{"formula": "Cs3NbO4", "sg": "Imm2", "case": "+1.5% biaxial strain in the (001) plane, other dimensions held", "xc": "r²SCAN", "remark": "doubtful", "direction-averaged hole mass mh (harmonic mean) [mₑ]": 5.162}